DFT results

compound & functional & remark & result \\
\hline
isolated N adatom on Au(100) & GGA-PBEsol & the same calculation in r2SCAN+rVV10 missed its lab check on barriers & hopping diffusion barrier in the easiest direction 0.307 eV \\
a single Na adatom on Ir(111) & r2SCAN+rVV10 & this method missed its lab check on barriers & hopping diffusion barrier in the easiest direction 0.020 eV \\
single Co adatom on Ru(0001) with 0.25 ML Au substituted into the top layer & r2SCAN+rVV10 & not checked against measurements; the slab's magnetism may be an artefact; the added element's arrangement is assumed & hopping diffusion barrier in the easiest direction 0.547 eV \\
a single W adatom on two layers of pseudomorphic Ag on Mo(110) & r2SCAN+rVV10 & not checked against measurements; a lower route may have been missed; the adatom is metastable, as it's lower once it enters or rearranges the surface; it may sink or react before it hops; probably depends on the cell's size; the added element's arrangement is assumed & hopping diffusion barrier in the easiest direction 0.316 eV; hopping diffusion barrier in the second easiest direction 0.332 eV \\
a single H adatom on W(100) & r2SCAN+rVV10 & this method missed its lab check on barriers; the slab's magnetism may be an artefact & hopping diffusion barrier in the easiest direction 0.425 eV \\